Computed values

r2SCAN+rVV10 predicts that 4H-SiC(000$\bar{1}$) with one H on each top C atom, after adsorbing 12.2 H per nm² (0.98 nm² slab cell) (remark: a rebuilt layer, which a real surface needn't reach; on the hexagonally stacked one of this polytype's two terraces; this method missed its lab check on level shifts) has a shift of the vacuum level from the unmodified surface (against the potential deep in the slab) of 0.71 eV.